First-principles data

Compound	Space group	Case	Functional	Result
monoclinic ZnCdMgO3	No. 12	In atom occupying a Cd lattice site (InCd), 12.5% In doping	PBEsol+U	calculated largest gap near EF 0.692 eV; calculated electronic gap between occupied and empty levels 0.000 eV
monoclinic BiAs3Se6	No. 11	(010) surface plane, 5.7 Å thick	GGA-PBEsol	E_vac − E_VBM 5.26 eV
cubic Co4LaCa	No. 216	-	SOGGA	DOS within ~0.4 eV of EF 1.369 states/eV per atom; spin polarisation in the vicinity of the Fermi level -52.56 %; highest spin moment of any atom 0.916 μ_B
rhombohedral Sc3Y5As8	No. 166	neutral vacant Y site (VY) (site 1 of 3), 32-atom supercell	HSE	calculated electronic gap between occupied and empty levels 0.000 eV